Computed values

Task: estimate the GFN1-xTB (tight binding) result for WSSe in P-3m1.
Answer: energy per atom referenced to the P3m1 atomic arrangement 17.53 meV per atom

Q: What does r2SCAN give for Hf2W2N3 in Imm2 (-3% biaxial strain in the (010) plane)?
A: The volume per atom is 11 Å3/atom.